DFT results

At the a mean-field microkinetic model on rev-vdW-DF2 (worse than guessing on published processes) level, thermal ALD of Ru on Ru(0001) from Ru(CH2CHCH2)2(cod), then O2, then NH3 (doses: 10 Pa for 2 s then 100 Pa for 10 s then 100 Pa for 10 s, with 5 s purges, cod: 1,5-cyclooctadiene) (remark: this model missed its lab check; the model has no sink for the precursor's carbon, so any that stays limits growth; no growth of Ru, with solid C favoured; that may be false, as this functional puts deposition too far uphill; a gap in growth may be false, as a full layer can jam in the model) shows a net growth per cycle of ruthenium at a deposition temperature of 300 °C of 0.00 atoms/nm².